DFT results

[r²SCAN] D88 Si3Ti5: calculated bandgap = 0.00 eV; vs experiment: band gap = 0 eV (metallic, no gap)
[HSE06+SOC] junction between AlxGa1−xN (x = 0.1875) and In0.0625Al0.1875Ga0.75N on Al0.1875Ga0.8125N(0001) (remark: this method failed a lab check: barrier for holes): VBO (first layer relative to the second layer) = -0.0892 eV
[r²SCAN+rVV10] I4mm Pb2ZrTiO6(110) [perovskite (100)] on Fm-3m MgS(100): work of separation = 0.774 J m⁻², shortest nearest-neighbor distance across the interface = 2.12 angstrom, interface dipole potential = -0.619 eV
[r²SCAN+rVV10] face-centered cubic Al(111) on top of cubic CoSi(110), lattice match 4: work of separation = 2.30 J m⁻², shortest nearest-neighbor distance across the interface = 2.34 angstrom, contact potential difference V_CPD = -0.927 eV
[r²SCAN+rVV10 with HSE06 band edges] P213 RuGe(110) on Pm-3m Ca3PN(110): VBO (film relative to the substrate) = 0.528 eV, CBO (film relative to the substrate) = -0.540 eV
[r²SCAN] chalcopyrite AgGaTe2: magnetic moment = 0.00 Bohr magnetons per atom
[r²SCAN+rVV10 with HSE06 band edges] cubic CdS(110)/cubic Rb2O(110), lattice match 3: VBO (film relative to the substrate) = -1.41 eV, CBO (film relative to the substrate) = -2.05 eV
[r²SCAN+rVV10] tetragonal SnO(001) on top of tetragonal ZnGa2S4(100): work of separation = 0.209 J m⁻², shortest nearest-neighbor distance across the interface = 3.56 angstrom, interface dipole potential = -0.121 eV
[r²SCAN+rVV10 with HSE06 band edges] tetragonal HgCdTe2(100) [zincblende (110)]/monoclinic V2O5(001): VBO (film relative to the substrate) = 2.54 eV, CBO (film relative to the substrate) = 0.138 eV
[r²SCAN+rVV10 with HSE06 band edges] H-phase Ti2AlN(0001) on a hexagonal BeO(10-10) substrate (remark: this method failed a lab check: a barrier's change between two metals on one substrate): Schottky barrier Φn = 4.47 eV, Schottky barrier Φp = 5.13 eV
[r²SCAN+rVV10] cubic Cs2PtCl6(111) on top of cubic Ge(111): work of separation = 0.580 J m⁻², shortest nearest-neighbor distance across the interface = 2.22 angstrom, interface dipole potential = 0.871 eV
[r²SCAN+rVV10 with HSE06 band edges] cubic PbTe(100)/4H SiC(11-20): VBO (film relative to the substrate) = 0.900 eV, CBO (film relative to the substrate) = -1.86 eV
[r²SCAN+rVV10] hexagonal TaS2(0001) on top of monoclinic La2SiO5(010) (remark: this method failed a lab check: work of separation): work of separation = 0.457 J m⁻²
[r²SCAN+rVV10] body-centered cubic W(110) on top of orthorhombic BaAg2(112): work of separation = 2.33 J m⁻², shortest nearest-neighbor distance across the interface = 2.72 angstrom, contact potential difference V_CPD = 2.21 eV
[r²SCAN+rVV10] TaN(10-10) (P-6m2) on top of hexagonal LaGa2(10-11), lattice match 4: work of separation = 1.85 J m⁻², shortest nearest-neighbor distance across the interface = 2.00 angstrom, contact potential difference V_CPD = 1.84 eV
[r²SCAN+rVV10] trigonal TiSe2(0001) on top of hexagonal NaO(0001) (remark: this method failed a lab check: work of separation): work of separation = 0.508 J m⁻²
[r²SCAN+rVV10 with HSE06 band edges] orthorhombic Ca2Si(100)/cubic BaF2(111), lattice match 2: VBO (film relative to the substrate) = 7.39 eV, CBO (film relative to the substrate) = -0.767 eV
[r²SCAN+rVV10] monoclinic HfSe3(001) on top of α-CaF2(110), lattice match 2: work of separation = 0.274 J m⁻², shortest nearest-neighbor distance across the interface = 3.22 angstrom, interface dipole potential = 0.0175 eV
[r²SCAN+rVV10] Ge2Te3 (P-31m, No. 162): volume per atom = 29.6 Å³ per atom
[r²SCAN+rVV10] orthorhombic Ni2Si(101) on top of bixbyite Dy2O3(110): shortest nearest-neighbor distance across the interface = 1.67 angstrom, interface dipole potential = 2.47 eV
[r²SCAN+rVV10] tetragonal ZnF2(110) on top of hexagonal CdS(10-10): work of separation = 0.871 J m⁻², shortest nearest-neighbor distance across the interface = 2.25 angstrom, interface dipole potential = 0.982 eV
[r²SCAN+rVV10] hexagonal Mg(10-11) on top of hexagonal SrAgP(10-10) (remark: this method failed a lab check: work of separation): work of separation = 1.05 J m⁻²
[r²SCAN+rVV10] ζ-Fe2N-type W2C(010) on top of cubic ZnS(110): shortest nearest-neighbor distance across the interface = 1.97 angstrom
[r²SCAN+rVV10] MAX-phase Zr2InN(0001) on top of cubic Pd3Sn(111): work of separation = 4.13 J m⁻², shortest nearest-neighbor distance across the interface = 2.63 angstrom, contact potential difference V_CPD = -0.184 eV
[r²SCAN+rVV10] tetragonal Ba2Nb5O9(001) on top of orthorhombic Si2N2O(010): shortest nearest-neighbor distance across the interface = 1.74 angstrom, interface dipole potential = -2.35 eV
[r²SCAN+rVV10] cubic CrN(100) on top of orthorhombic PtGeSe(010): work of separation = 1.04 J m⁻², shortest nearest-neighbor distance across the interface = 2.54 angstrom, interface dipole potential = -1.02 eV
[r²SCAN+rVV10] monazite-type CaO4S: D_calc = 3.23 g/cc, energy above the lowest-energy combination of other phases = 7 meV/atom, atomisation energy per atom = 5.22 eV/atom; vs experiment: CaO4S (Cmcm): cohesive energy = 2887.8 kJ/mol (298 K, enthalpy of atomisation at 298.15 K); CaO4S (orthorhombic, Cmcm): density = 2.96 g/cm³ (298 K)
[r²SCAN+rVV10 with HSE06 band edges] monoclinic TaSe3(001) on a bixbyite Lu2O3(100) substrate (remark: this method failed a lab check: a barrier's change between two metals on one substrate): Schottky barrier Φn = 2.31 eV, Schottky barrier Φp = 3.40 eV
[r²SCAN+rVV10 with HSE06 band edges] tetragonal InGaSb2(112) [zincblende (110)]/hexagonal Sc2O2S(0001): VBO (film relative to the substrate) = 1.72 eV, CBO (film relative to the substrate) = -1.41 eV
[r²SCAN+rVV10] orthorhombic SiSe2(110) on top of high-temperature BaSiO3(001): work of separation = 0.280 J m⁻², shortest nearest-neighbor distance across the interface = 2.76 angstrom, interface dipole potential = 0.367 eV
[r²SCAN+rVV10 with HSE06 band edges] zinc-blende BN(110)/rhombohedral MgPdF6(01-12): VBO (film relative to the substrate) = 2.71 eV, CBO (film relative to the substrate) = 4.27 eV
[r²SCAN+rVV10] P4bm Ba2TiSi2O8(100) on Pmc21 AlInN2(100) [wurtzite (11-20)]: work of separation = 1.64 J m⁻², shortest nearest-neighbor distance across the interface = 1.72 angstrom, interface dipole potential = -1.96 eV